RuZn4 intermetallic (I4/m), (110) slab, film thickness 4.4 Å | HSE06 | work function Φ: 3.14 eV
Mo4SeS2Te5 (Cm) | r2SCAN+rVV10 | formation enthalpy: -0.51 eV/atom
USeTe (Pnma) | PET-OMat-S (machine-learned potential) | formation enthalpy: -0.92 eV/atom
AlB2-type ScB2, Mn substitutional on Sc (Mn(Sc)), 1 of 8 replaced | PBEsol | substitutional energy: 1.55 eV
SnTeO5 (C2/c) | PBEsol | lowest photon energy hν with α ≥ 10 μm⁻¹: 2.334 eV | reflectance R at λ = 589 nm: 18.25 % | real part of the complex refractive index at 589 nm: 2.452 | absorption index k at 589 nm: 0.286 | real part of the complex refractive index at 193 nm: 2.145 | absorption index k at 193 nm: 0.593
MoRu4Ni3 (Pmm2) | HSE06 | calculated Eg: 0.00 eV
Y3NiSn5 intermetallic (P-62m), (10-10) slab, film thickness 13.3 Å | HSE06 | calculated Eg: 0.00 eV
ZrAu3Al2 intermetallic (P63/mmc), Pd substitutional on Au (Pd(Au)) (11-fold site), 1 of 18 replaced | PBEsol | electronic density of states near the Fermi level (within about 0.4 eV): 0.422 states/eV per atom
SiO2 (P21/c) | r2SCAN+D3(BJ)-ATM | calculated Eg: 6.42 eV; vs observed: SiO2 (phase not stated): band gap 9.0 eV (300 K)
Mg4YCu2 intermetallic (R-3m) | PBEsol | atomic volume: 19.2 Å3/atom
Ta5Nb2Ni6 intermetallic (R-3m), (10-11) slab, film thickness 12.5 Å | HSE06 | work function Φ: 4.28 eV
HHgOF (P212121), Br substitutional on O (Br(O)), 1 of 8 replaced | r2SCAN+D3(BJ) | substitutional energy: 1.62 eV
SrLaZn2Si2 (strontium lanthanum zinc silicide) (P-3m1), (11-20) slab, film thickness 8.4 Å | r2SCAN+D4 | electronic density of states near the Fermi level (within about 0.2 eV): 0.466 states/eV per atom
Ba2Cd2As3 (barium cadmium arsenide) (C2/m), Zn substitutional on Cd (Zn(Cd)) (site 2 of 2), 1 of 12 replaced | r²SCAN | substitutional energy: 0.09 eV
CaTiF6 (calcium titanium fluoride) (Fm-3m), (110) slab, film thickness 11.6 Å | LDA | ionization energy: 8.99 eV
Au2Ag3Cu2 (Cmmm), (100) surface, 10.2 Å film | PBEsol | work function Φ: 4.63 eV